Calculated properties

Task: estimate the PBEsol result for BiRuTiLi (F-43m) (remark: without LO-TO splitting).
Answer: ω$_{max}$(Γ) 383 cm^-1

Task: estimate the rigid-ion Morse (force field) result for Ba2Sr4ZrO8 (I4/mmm).
Answer: compression modulus 64 GPa

Q: What does TASK give for BeZnTe2 (I-42d)?
A: The directional harmonic mean hole mass ⟨1/m$_h$*⟩⁻¹ is 0.291 m_e.

Task: estimate the r2SCAN result for Ni$_2$ScGe$_2$ (I4/mmm).
Answer: cell volume per atom 15 Å³ per atom